DFT results

CdZnTe2 in P3m1, -0.75% biaxial strain in the (0001) plane; PBE; lattice constant a: 4.475 Å; lattice constant c: 7.492 Å; density: 5.534 g/cc; average nearest-neighbor distance ⟨dNN⟩: 2.723 Å; shortest center-to-vertex distance in the Te coordination polyhedron: 2.679 Å; longest Te–X distance (X = first-shell neighbor): 2.852 Å
HfZr2VN4 in C2/m; r2SCAN; calculated VBM–CBM gap: 0.00 eV